Calculated properties

## Ca2Ir4GeAs3 in P-4m2, No. 115
r2SCAN results
first-neighbor distance r(Ir–As): 2.41 Å
first-neighbor distance r(Ir–Ge): 2.46 Å
first-neighbor distance r(Ca–As): 3.20 Å

## Ca3Pd8Au in R3m, No. 160
r2SCAN results
partial DOS of Ca 3d states at E_F per eV and Ca atom: 0.20
partial DOS of Pd 4d states at E_F per eV and Pd atom: 0.61
partial DOS of Au 5d states at E_F per eV and Au atom: 0.061

## VCoAl2 in P4/mmm
r2SCAN results
modulus of rigidity (G): 104 GPa
elastic modulus (E): 256 GPa
Poisson's ratio σ: 0.23
ρ: 5.35 g cm⁻³
hydrostatic bulk modulus: 158 GPa
universal elastic anisotropy (A_U): 0.92

## Na2TlSnBr6 in R3, No. 146
r2SCAN+rVV10 results
in-plane (ab) hole effective mass: 2.8 mₑ
effective hole mass along the crystallographic c axis: 4.5 mₑ

## Tl3ScU2Se6 in C2/m, No. 12
r2SCAN+rVV10 results
first-neighbor distance r(Sc–Se): 2.75 Å
first-neighbor distance r(U–Se): 2.92 Å
first-neighbor distance r(Tl–Se): 3.26 Å

## Ba4RhAuZn2 in P-6m2, No. 187
r2SCAN+rVV10 results
wavelength of the dip in R(λ): 430 nm
reflectance at the dip minimum: 46 %

## LaAu3Ga7 in R-3c, No. 167
r2SCAN results
ħω_p: 3.38 eV
root mean square (RMS) electron velocity on the Fermi surface: 6.39 ×10⁵ m/s
interconnect figure of merit ρλ: 29.3 ×10⁻¹⁶ Ω m²
smallest intraband plasma frequency: 2.02 eV
maximum plasma frequency: 3.88 eV
ρλ product along the best axis: 23.0 ×10⁻¹⁶ Ω m²

## SrMg4AgIn2 in R-3m
r2SCAN results
average Bader volume per Sr atom: 22.2 Å^3
average Bader volume per Mg atom: 9.8 Å^3
average Bader volume per Ag atom: 38.0 Å^3
average Bader volume per In atom: 49.0 Å^3